According to PBEsol ΔSCF on r2SCAN+rVV10 geometries, a surface Al atom (bonded to 3 O, and to O of the adsorbate; 0.3 Å above the adsorbate-free surface's top heavy atom; one of 2 alike) beside intact adsorbed CoCp(CO)2 on bare α-Al2O3(0001) (coverage 0.73 per nm²) (remark: its lab check passed, but had no case like this; its calibration, in a metal, may not carry over) has an Al 2p3/2 core ionization energy (relative to the vacuum level of the surface with no adsorbate, calibrated using one experimental peak) of 78.63 eV.